[transition-state theory on rev-vdW-DF2//r2SCAN+rVV10] amorphous TiO2 with 4.1 OH per nm², tetrakis(dimethylamido)molybdenum adsorbed, 1.46 nm² cell (remark: not checked against measurements; an electron probably moves on adsorption; one patch of a glass that a learned potential made): Arrhenius activation energy of molecular desorption at 250 °C = 1.76 eV, log10 k_des (k_des in s⁻¹) for desorption of the intact molecule at 150 °C = 0.9, log10 k_des (k_des in s⁻¹) for desorption of the intact molecule at 250 °C = 4.9, log10 k_des (k_des in s⁻¹) for desorption of the intact molecule at 350 °C = 7.6, log10 k_des (k_des in s⁻¹) for desorption of the intact molecule at 450 °C = 9.5
[rev-vdW-DF2] decomposition of surface-bound CO to atomic C and O on the aluminum-terminated (100) facet of RuAl: d(C–O) at the transition state for the bond being cleaved = 2.13 angstrom, magnitude of the imaginary vibrational wavenumber at the saddle point, slab kept rigid = 213 cm-1, transition-state net Bader charge of the adsorbate = -3.07 e, ΔE_ZPE‡ for the forward reaction = -0.04 eV
[r2SCAN+rVV10] amorphous Si4O5N2, one HCl molecule, at one cell's bottleneck, in a ring of 7 Si, 1 N and 6 O atoms, centred 2.02 Å from the nearest atom of the undisturbed glass, closest contact H to O 2.05 Å, at the transition state (remark: a learned potential made the glass; for the intact gas, which may also react with the glass): net charge of the molecule from Bader analysis = -0.01 e, bond distance within the molecule = 1.283 angstrom, Δr_max of the host atoms = 0.55 angstrom, ΔE_strain of the amorphous host = 1.26 eV
[B2GP-PLYP-D3(BJ)//ωB97X-D3(BJ)] PF3⁻ + IrH(PF3)3 fragmentation channel in DEA to gaseous IrH(PF3)4 (remark: not checked against measurements): thermochemical threshold Eth(0 K) = 2.29 eV
[RPBE//rev-vdW-DF2] dissociation of adsorbed MoF5 into adsorbed MoF4 and F on B-precovered Mo(110) (23.2 B atoms per nm²), slab cell with a surface area of 1.12 nm² (remark: a ligand has nearly left the adsorbed molecule; the saddle has no imaginary mode on a rigid slab): forward barrier Ea,fwd, referenced to the adsorbed reactant = 0.02 eV
[HSE] wz-ZnO:Li,Y with 4.17% Li and 4.17% Y as percentages of all cation sites, 0 GPa, Zn44Li2Y2O48 quasirandom supercell, single configuration (remark: not checked against measurements): a = 3.271 angstrom, c lattice parameter = 5.214 angstrom
[CCSD(T)//PBE0-D3(BJ)] the gas-phase reaction YCp2(NHtBu) → YCp2 + NHtBu (remark: not checked against measurements; the program warned about an electronic state): bond dissociation energy at 298 K (as an enthalpy) = 393.4 kJ/mol
[r2SCAN-D4//ωB97X-D3(BJ)] reactant complex of the gas-phase reaction Al(CH3CH(CH3)O)(CH3)2 + SiH3OH → Al(CH3CH(CH3)O)(OSiH3)(CH3) + CH4, singlet; second reactant: a molecular model of a lone silanol, in its smallest model; surface modeled: silica (remark: not checked against measurements): H(298 K) − ΣH(free reactants, 298 K) = -101.1 kJ/mol
[HSE] a-HfO2 on a-InGaZn4O7, In atom (bonded to 6 O at 2.12 to 2.41 Å; 6.0 Å into the amorphous InGaZn4O7 from the interface) in a stack (remark: one small model of the interface): IAO-derived net atomic charge q(In) in the ground state = 1.08 e
[LC-ωPBE-D3(BJ)/SMD//B3LYP-D4] splitting of SiH2(GeH3)-GeH3 (model cluster for SiGe) at its Si–Ge bond by the OH⁻ anion together with the N(CH3)4⁺ cation in aqueous medium, associative route in 1 M pre-associated etchant with 3 extra explicit solvent waters (remark: this method missed its lab check; a structure keeps a stray imaginary mode; the vibrations don't confirm a saddle; ωB97M-V's barriers for Ge and SiGe are far above those from measured etch rates): Δ‡G at 25 °C (greatest increase from the reactants or any preceding local minimum) = 51.8 kJ/mol, per-bond log10 TST rate (rate in s⁻¹) for 1 M preassociated etchant at T = 25 °C = 3.7
[r²SCAN] IrAl in Pm-3m, Si on Al's site: Ω_rel (supercell size: 216 sites) = -0.6 Å³, separation between the defect atom and its nearest Ir neighbour = 2.55 angstrom, Q_Bader(Si), defect atom = 1.26 e
[transition-state theory on ωB97M-V//r2SCAN+rVV10] amorphous SiO2 with 4.1 OH/nm², reaction O-H* + Ru(EtCp)2 → O-Ru(EtCp)* + EtCpH (Ru(EtCp)2 = bis(ethylcyclopentadienyl)ruthenium) at a full inhibitor layer of 1,3-diisopropylimidazol-2-ylidene (bound by IiPr + H* → C9H17N2*; 0.7 per nm²), 1.45 nm² slab cell, gas phase at 10 Pa (remark: not checked against measurements; one patch of a glass that a learned potential made; the product can fall back, so it assumes a further step that takes 1 s; the slab has a lower form; with estimated vibrations): lg(r_net / s⁻¹) per site, competing pathways excluded, T = 150 °C = -18.9, lg(r_net / s⁻¹) per site, competing pathways excluded, T = 250 °C = -17.8, lg(r_net / s⁻¹) per site, competing pathways excluded, T = 350 °C = -15.0
[PBEsol + transition-state theory with r2SCAN vibrations] Al2Ca in Fd-3m, stoichiometric composition (remark: the same calculation in r2SCAN missed its lab check on diffusion in compounds; a lower path may exist): diffusion activation energy Q of Ca for net transport, not tracer diffusion, at 300 °C = 2.34 eV, log10 of the mass-transport (non-tracer) diffusion coefficient of Ca in cm²/s at 100 °C = -33.4, log10 of the mass-transport (non-tracer) diffusion coefficient of Ca in cm²/s at 300 °C = -22.4, log10 of the mass-transport (non-tracer) diffusion coefficient of Ca in cm²/s at 400 °C = -19.4
[r²SCAN] (11-25) twinning boundary in the WC-type phase of WC (remark: not checked against measurements): separation work with plain, relaxed crystal surfaces as the final state = 5.63 J m⁻², Griffith work of fracture of the perfect crystal on the boundary planes = 9.56 J m⁻²
[LC-ωPBE-D3(BJ)/SMD//B3LYP-D4] reaction in which H2O2 oxidises the Ge–Ge bond of the germanium model fragment Ge(GeH3)2F-GeH3 in an aqueous medium, stepwise oxidation mechanism, 3 additional explicit waters, etchant concentration 1 mol/L (remark: this method missed its lab check; in ωB97M-V/SMD it lies below a neighboring minimum, so is no barrier from that side): G(TS1) − ΣG(isolated reactants) at 25 °C (Ge–O bond formation and 2 H transfers) = 75.1 kJ/mol
[HSE06 on r2SCAN geometries] amorphous In-Ga-Zn oxide (In:Ga:Zn = 2:3:1), In atom (neighbours O at 2.12, 2.20, 2.22, 2.25, 2.28 and 2.33 Å; nearest metal Zn at 3.15 Å; 4.9 Å from the defect) at an O vacancy (charge +1; the missing O was bonded to 2 In and 2 Ga; nearest metals In at 2.0 Å, In at 2.4 Å, Ga at 2.4 Å, Ga at 2.7 Å and Zn at 3.1 Å) (remark: a learned potential made the glass; it may ionize in a larger cell; this form is never the stable one in HSE06): s-orbital spin population in the atom's PAW sphere = 0.005 electrons, l = 1 projected spin population in the atom's PAW augmentation sphere = 0.001 electrons, local d spin magnetization in the PAW sphere = 0.000 electrons